First-principles data

Ga$_{4}$NP$_{2}$Bi (Pmm2) by PET-OMat-S (machine-learned potential) (remark: without LO-TO splitting) -> highest zone-center phonon frequency 408 cm-1
HfNI (P4/nmm), on the lattice of ThNI by r2SCAN+D3(BJ) -> mean distance to the nearest neighbour 2.626 Å, mean distance from the Hf site to its 4 nearest neighbours 2.189 Å